Cd3HgSe4 (No. 166); r²SCAN; cell parameter a 4.030 Å; lattice constant c 39.56 Å; theoretical density 7.641 g/cm3; average nearest-neighbor distance ⟨dNN⟩ 2.844 Å
La3MnNi2Si7 (No. 38); GGA-PBE; cell parameter a 4.265 Å; cell parameter along the b axis 4.146 Å; lattice constant c 26.43 Å
HfPbO4 (P-4m2), at 5 GPa; GGA-PBEsol; cell parameter a 3.602 Å; lattice constant c 5.361 Å; theoretical density 10.73 g/cm3; average nearest-neighbor distance ⟨dNN⟩ 2.080 Å
WReS4, isolated sheet, -1% uniaxial strain in its plane, at right angles to a shortest lattice vector; DFT-LDA; cell parameter a 3.074 Å; cell parameter along the b axis 5.359 Å; average nearest-neighbor distance ⟨dNN⟩ 2.365 Å; geometric thickness (center to center of the outermost atoms) 3.286 Å; min. S–1NN distance 2.347 Å; longest S bond length in the first coordination shell 2.415 Å
CoPtPd2Si4 (Pm), -1% uniaxial strain along [010]; GGA-PBEsol; cell parameter a 5.425 Å; cell parameter along the b axis 3.398 Å; lattice constant c 5.983 Å; theoretical density 8.720 g/cm3; average nearest-neighbor distance ⟨dNN⟩ 2.353 Å; min. Si–1NN distance 2.305 Å
ZrTi2N3 (No. 164), P3m1 order with 33% unlike pairs; GGA-PBEsol; cell parameter a 3.061 Å; lattice constant c 7.486 Å; theoretical density 6.258 g/cm3; average nearest-neighbor distance ⟨dNN⟩ 2.145 Å
AgCu2Sn (No. 225); GGA-PBE; cell parameter a 6.384 Å; theoretical density 9.030 g/cm3; average nearest-neighbor distance ⟨dNN⟩ 2.764 Å; min. Sn–1NN distance 2.764 Å; longest Sn bond length in the first coordination shell 2.764 Å
HfZrS4 (No. 59); GGA-PBEsol; cell parameter a 4.346 Å; cell parameter along the b axis 4.347 Å; lattice constant c 12.60 Å; theoretical density 5.552 g/cm3; average nearest-neighbor distance ⟨dNN⟩ 2.524 Å